DFT results

formula  symmetry  case  method  DOS within ~0.4 eV of EF [states/eV per atom]
VAgGa  P4/nmm  Ti substituting for V, 1 in 8  HSE06 hybrid DFT  0.321
Lu₃Sc₃Ru₄Al₂  I4/mmm  -  OFR2  0.515
Ba2Mg3AlGe4  P-4m2  As substituting for Ge (site 1 of 3), 12.5% As  HSE06 hybrid DFT  0.160
Nb5Ge3  P63/mcm  -  LAK  0.638